Computed values

Task: estimate the r²SCAN+U+rVV10 shifted to the HSE06 gap result for Cs2TlVI6 (C2/m).
Answer: refractive index at 589 nm (nearly perpendicular to the bc plane) 2.21, refractive index at 589 nm (at 5° from c) 2.36 and refractive index at 589 nm (along b) 2.36

Task: estimate the r²SCAN shifted to the HSE06 gap result for SrCu2O2 (I41/amd).
Answer: refractive index at 589 nm (across c) 2.38 and refractive index at 589 nm (along c) 2.30

Task: estimate the r²SCAN+rVV10 shifted to the HSE06 gap result for C10H14Br2ClN (P-1).
Answer: refractive index at 589 nm (at 45° from c) 1.62, refractive index at 589 nm (at 15° from b) 1.85 and refractive index at 589 nm (at 45° from a) 1.93

Q: What does r²SCAN shifted to the HSE06 gap give for NaBaBO3 (C2/m)?
A: The refractive index at 589 nm (at 30° from c) is 1.70, the refractive index at 589 nm (at 21° from a) is 1.74 and the refractive index at 589 nm (along b) is 1.74.